First-principles data

Within LDA on r2SCAN+rVV10 geometries, an unsupported 6-cation-layer (001) slab cleaved from ferroelectric o-Hf$_{0.5}$Zr$_{0.5}$O$_2$ (Pca21) (c-axis polar, Hf and Zr planes alternating, (1×2) cell, 2 OH⁻ adsorbed at the positive polar face and 2 H⁺ at the negative polar face, 2 Sc substituted for Hf and 1 O vacancy in each 53 Å² cell, dopants in the first cation layer of the negative polar face) (remark: the same calculation in r2SCAN+rVV10 missed its lab check; includes a rearrangement of a face with the dopants in the middle) is found to have an E$_{seg}$ (vs. film center, < 0 favorable) of -0.571 eV per Sc.